Computed values

Task: estimate the r²SCAN result for the Mg-Sn-Bi compound Mg6Sn5Bi (#71).
Answer: electrons per atom (filled shells, Sn 5s) 1.8, band centre from the Fermi level (filled shells, Sn 5s) -7.16 eV, electrons per atom (filled shells, Sn 5p) 3.3, band centre from the Fermi level (filled shells, Sn 5p) -3.00 eV, electrons per atom (filled shells, Bi 6s) 1.9 and band centre from the Fermi level (filled shells, Bi 6s) -11.32 eV